crystal, space group, case, theory, remark, result, observed
TiPtAl2, P4/mmm, -, mBEEF, -, cell volume per atom 15 A^3/atom, -
epsilon-Co3N, -, -, DFT (PBEsol), -, lowest zone-centre optic mode frequency (negative when imaginary) 148.1 cm^-1, -
MnTe2, P63/mmc, -, MACE-MPA-0 (machine-learned potential), not the ground state; doubtful: it includes the strain energy of another functional's geometry, formation energy from the elements -0.2 eV per atom, "MnTe2 (cubic, Pa-3): formation enthalpy = -123.4 kJ/mol (298 K)"
IrO2, P4_2/mnm, -1.5% [001] uniaxial strain, optB88-vdW, -, density of states N(E) averaged over approximately EF ± 0.2 eV 0.516 states/eV per atom; strain energy Es 3.744 meV per atom; longitudinal stress in uniaxial tension (+) or compression (−) -7.064 GPa, -
chalcopyrite ZnSnP2, I-42d, at 3 GPa, M06-HF, -, "calculated direct gap Eg,dir 5.784 eV", ZnSnP2 (I-42d) at ambient pressure: band gap = 1.66 eV
Nb5Mo, Cmmm, -, MACE-MPA-0 (machine-learned potential), without LO-TO splitting, highest optical phonon frequency at Γ 226 cm^-1, -
ScTiP2, I4_1/amd, in the ScHfP2 lattice, MVS, -, density of states N(E) averaged over approximately EF ± 0.2 eV 0.472 states/eV per atom, -
Pt6Al2B, Fm-3m, -, HSEsol+SOC, -, calculated energy gap 0.0 eV, -
CoNi2Ga3, P4/mmm, at 4 GPa, r2SCAN+rVV10, -, cell volume per atom 11 A^3/atom, -
InGaS2, Pmn21, -, PET-OMAD-S (machine-learned potential), -, cell volume per atom 21 A^3/atom, -
Sc2ZrAlC, P4/mmm, -, DFT (PBEsol), without LO-TO splitting, highest optical phonon frequency at Γ 575 cm^-1, -
CuAl3As2Se2, P-4m2, -, r2SCAN+D3(BJ)-ATM, -, hole effective mass (harmonic mean over directions) 0.499 m0, -
ScRhAu2, P4/mmm, +3% [110] uniaxial strain, DFT (PBEsol), without LO-TO splitting, highest optical phonon frequency at Γ 229 cm^-1, -
Y2LuAlO6, R-3, +2% biaxial strain parallel to (10-10), DFT (r2SCAN), -, strain energy Es 8.526 meV per atom; mean in-plane stress σ∥ (positive = tensile) 5.518 GPa, -
C3BrN, P2_1/m, -, r2SCAN+D3(BJ), doubtful: it relaxed to a cell whose proportions differ from the given one's by over 8%, hole effective mass (harmonic mean over directions) 1.441 m0, -
Fe2CoNi3, P2/m, -, PET-OMat-S (machine-learned potential), -, VRH shear modulus G 83.82 GPa; Hill Young's modulus EH 217.4 GPa; isotropic Poisson ratio (VRH) 0.297; longitudinal sound velocity vl (polycrystalline) 5.788 km s⁻¹; shear sound speed (polycrystalline) 3.112 km s⁻¹; Debye temperature (elastic) 463.9 K, -
KAgF6, R-3m, -, DFT (LDA), -, lowest zone-centre optic mode frequency (negative when imaginary) -57.12 cm^-1; ⟨ε∞⟩ 3.314; n∞ (orientational average) 1.821, -
BaRuRhP2, I-4m2, -, TPSS, -, calculated energy gap 0.0 eV, -
WH, P6_3/mmc, "(0001) in-plane biaxial strain of -4.5%, no out-of-plane cell relaxation", HISS+SOC, -, lowest zone-centre optic mode frequency (negative when imaginary) 172.7 cm^-1, -
SnCd4Se2Te3, R3m, -, DFT (r2SCAN), -, lowest zone-centre optic mode frequency (negative when imaginary) 32.80 cm^-1, -
MgCdZnO3, P3m1, -1.5% biaxial strain parallel to (0001), PBEsol+U, -, strain energy Es 4.395 meV per atom; mean in-plane stress σ∥ (positive = tensile) -2.869 GPa, -
FeAu5, Cmmm, in the PdAu5 lattice, DFT (r2SCAN), without LO-TO splitting, highest optical phonon frequency at Γ 160 cm^-1, -
MgHgO2, R-3m, at 8 GPa, DFT (PBEsol), -, cell volume per atom 12 A^3/atom, -
TaSi3C4, R3m, -, PET-OMAD-S (machine-learned potential), -, formation energy from the elements -0.1 eV per atom, -